Calculated properties

formula & space group & system & theory & result \\
\hline
gaseous HO2 & - & name: hydroperoxyl radical & ωB97X-D3(BJ) & O-H bond length 0.975 Å; O-O distance 1.313 Å; H-O-O angle 106 degrees \\
α-Si3N4 & P31c, #159 & interstitial manganese & r²SCAN & distance from the Mn atom to its nearest neighbour, N (charge +1) 2.39 Å; distance from the Mn atom to its nearest neighbour, N (charge 0) 2.28 Å; distance from the Mn atom to its nearest neighbour, Si (charge -4) 2.19 Å \\